Calculated properties

A surface Hf atom (bonded to 6 O, and to N of the adsorbate; 1.8 Å below the adsorbate-free surface's top heavy atom; one of 2 alike) beside the adsorbed product of the step O-H* + HfCp(NMe2)3 → O-Hf(C5H5)(NMe2)2* + HNMe2 on (-111)-oriented monoclinic HfO$_2$ after surface hydroxylation (2.3 × 10¹⁴ terminal and 2.3 × 10¹⁴ bridging OH groups/cm²) (at a coverage of 0.76/nm²) was studied in HSE06 ΔSCF on r2SCAN+rVV10 geometries (remark: its lab check passed, but had no case like this; the product may have lower forms; less sure for a transition metal in a compound), where its XPS chemical shift of Hf 4f7/2 from the substrate component equals 0.02 eV. A Hf atom (in C9H21HfO3; bonded to 3 O, and to 2 O of the surface) of the adsorbed product of the step O-H* + Hf(OiPr)4 → O-Hf(OiPr)3* + iPrOH on (101)-oriented α-cristobalite SiO$_2$ with a single-silanol surface concentration of 4.9 × 10¹⁴ cm⁻² (at a coverage of 0.61/nm²) was studied in PBEsol ΔSCF on r2SCAN+rVV10 geometries (remark: not checked against measurements; the product may have lower forms; less sure for a transition metal in a compound), where its core-level Hf 4f7/2 binding-energy shift (relative to Hf bonded to 4 O in gaseous Hf(OiPr)4) equals 0.69 eV.